Calculated properties

Calculations on Ba₂ZnTeO₆ (space group #225) with an optimally tuned hybrid (PBE-based) yield a tuned share of exact exchange at short range of 24.4 % and a spread of the Wannier function that it's tuned on of 1.32 Å².

Calculations on MgCdSi₂P₄ (space group #82) with an optimally tuned hybrid (PBE-based) yield a tuned share of exact exchange at short range of 24.3 % and a spread of the Wannier function that it's tuned on of 2.95 Å².